Calculations on Fe on Mg's site in MgO (Fm-3m) (charge -1, spin 3/2, about D2h symmetry, nucleus: Mg with 6 O at 2.01 to 2.11 Å, 4.23 Å from the atom with the most spin, mean of 2 alike) with hybrid DFT (HSE06) (remark: the isotropic part lacks core polarization) yield a smallest-magnitude principal value of the ²⁵Mg hyperfine tensor of -0.56 MHz, a ²⁵Mg A-tensor eigenvalue ranked second by absolute value of -0.57 MHz and a largest-magnitude principal value of the ²⁵Mg hyperfine tensor of -0.85 MHz.